First-principles data

Crystal  System  Theory  Remark  Log10 of the backward rate constant in s⁻¹ (300 °C, per site at unit coverages)
decomposition of surface-bound RuH$_2$(PF$_3$)$_2$ to surface-bound RuH(PF$_3$)$_2$ and hydrogen adatom on Ru(0001)  -  harmonic transition-state theory on rev-vdW-DF2  this method missed its lab check on barriers; a bond is so stretched that an adsorbate may be little more than its pieces; a ligand is bound by another atom than usual  10.6
elementary step SiH$_4$* + F* ⟶ SiH$_3$* + HF* on F-precovered Mo(110) at 10.7 F per nm²  1.12 nm² surface supercell  harmonic transition-state theory on optB88-vdW//rev-vdW-DF2  the same calculation in rev-vdW-DF2 missed its lab check on clean surfaces' barriers; an adsorbed state may be short-lived; the layer rearranges into a higher form than its reference, and a lower one may exist; the layer has a lower arrangement that the search missed; the barrier may be too high, as the path starts above the reactants' lowest state; only an estimate, as no saddle converged  0.5
decomposition of surface-bound SiHCH$_3$ to surface-bound CH$_3$ and SiH on silicon-terminated tetragonal MoSi$_2$(112)  -  harmonic transition-state theory on RPBE//rev-vdW-DF2  the surface itself rearranges  0.5
the reaction SiBr2* → SiBr* + Br* on Si/Ti-terminated C54-TiSi2(131) (axes a < b < c)  -  harmonic transition-state theory on RPBE//rev-vdW-DF2  a lower minimum than the products' lies just after the saddle; no saddle, as the path falls straight to the products; a reactant or product has no intact minimum  13.1